Calculated properties

[PBEsol+D3(BJ)] 2H-SiC, started as wurtzite: formation energy per atom = -0.3 eV/atom [experiment: SiC (phase not stated): formation enthalpy -62.76 kJ/mol, or -0.32523 eV/atom (298 K)]
[PET-MAD-S 1.6 (machine-learned potential)] Sn₂AuPdLa in No. 129: formation energy per atom = -0.8 eV/atom
[HSE06+D3(BJ)] Te₂Se in No. 186, started as Cmc21 (remark: doubtful: it includes the strain energy of another functional's geometry): formation energy per atom = 0.1 eV/atom
[r2SCAN+D3(BJ)] LiBi4Nb3O14 in C2/c: formation energy per atom = -2.2 eV/atom